DFT results

At the ωB97M-V//ωB97X-D3(BJ) level, Cl⁻ production by DEA to gas-phase PH<sub>2</sub>Cl with PH<sub>2</sub> as the neutral fragment (remark: not checked against measurements) shows a reaction threshold energy from thermochemistry at 0 K of -0.20 eV. According to ωB97M-V//ωB97X-D3(BJ), ion-pair production in the gas phase (e + TaCl<sub>4</sub>Br → TaCl<sub>4</sub>⁺ + Br⁻ + e) (remark: not checked against measurements) has a reaction threshold energy from thermochemistry at 0 K of 6.77 eV. According to CCSD(T)//ωB97X-D3(BJ), the gas-phase dissociative ionization e⁻ + SiMeBr → SiMe⁺ + Br + 2 e⁻ (remark: not checked against measurements) has a reaction threshold energy from thermochemistry at 0 K of 10.82 eV. At the PBE0-D3(BJ)//ωB97X-D3(BJ) level, the gas-phase dissociative ionization e⁻ + SH → S⁺ + H + 2 e⁻ (remark: not checked against measurements) shows a reaction threshold energy from thermochemistry at 0 K of 14.00 eV. At the CCSD(T)//ωB97X-D3(BJ) level, the dissociative attachment of a free electron to SiHBrI (gas phase, products SiHBr⁻ and I) (remark: not checked against measurements) shows a reaction threshold energy from thermochemistry at 0 K of 0.51 eV. At the B2GP-PLYP-D3(BJ)//ωB97X-D3(BJ) level, the gas-phase dissociative electron attachment e⁻ + AcOnBu → CH3C(O)OCH2 + nPr⁻ (parent molecule: butyl acetate) (remark: not checked against measurements; a structure keeps a stray imaginary mode) shows a reaction threshold energy from thermochemistry at 0 K of 3.80 eV. According to PBE0-D3(BJ)//ωB97X-D3(BJ), the gas-phase dissociative ionization e⁻ + ReO3F → ReO2F⁺ + O + 2 e⁻ (remark: not checked against measurements) has a reaction threshold energy from thermochemistry at 0 K of 16.02 eV. According to PBE0-D3(BJ)//ωB97X-D3(BJ), the gas-phase ion-pair formation e⁻ + Zr(NMe2)(OH) → Zr(NMe2)⁺ (rearranged) + OH⁻ + e⁻ (remark: not checked against measurements; a ground state's spin is unsure) has a reaction threshold energy from thermochemistry at 0 K of 9.37 eV. According to B2GP-PLYP-D3(BJ)//ωB97X-D3(BJ), the gas-phase dissociative ionization e⁻ + (SiMe2O)3 → C6H17O3Si3⁺ (SMILES [CH2][Si]1(C)O[Si](C)(C)O[Si](C)(C)O1) (rearranged) + H + 2 e⁻ (parent molecule: hexamethylcyclotrisiloxane) (remark: not checked against measurements) has a reaction threshold energy from thermochemistry at 0 K of 10.34 eV. According to PBE0-D3(BJ)//ωB97X-D3(BJ), the gas-phase electron-impact dissociative ionization e + GaH<sub>2</sub>(PH<sub>3</sub>) → GaH(PH<sub>3</sub>)⁺ + H + 2e (remark: not checked against measurements) has a reaction threshold energy from thermochemistry at 0 K of 9.15 eV. At the B2GP-PLYP-D3(BJ)//ωB97X-D3(BJ) level, the gas-phase dissociative electron attachment e⁻ + SnMeF2 → SnMeF + F⁻ (remark: not checked against measurements) shows a reaction threshold energy from thermochemistry at 0 K of 0.15 eV. According to B2GP-PLYP-D3(BJ)//ωB97X-D3(BJ), the gas-phase electron-impact dissociative ionization e + AlH<sub>2</sub>F → AlHF⁺ + H + 2e (remark: not checked against measurements) has a reaction threshold energy from thermochemistry at 0 K of 11.23 eV.